MoSSe, two-dimensional structure
functional: GGA-PBEsol
remark: doubtful
ionization energy: 6.05 eV

CoNbS<sub>4</sub>, two-dimensional structure
functional: GGA-PBE
ionization energy: 5.26 eV

CdHgBr<sub>4</sub>, two-dimensional structure
functional: HSE06@PBE
ionization energy: 7.71 eV

WMoSe<sub>4</sub>, two-dimensional structure, uniaxial strain of +3.6% in the sheet plane, transverse to the shortest primitive vector
functional: GGA-PBE
ionization energy: 5.18 eV